Simulation summary

Pd₂CuAs in #225; PBEsol; formation energy -0.2 eV per atom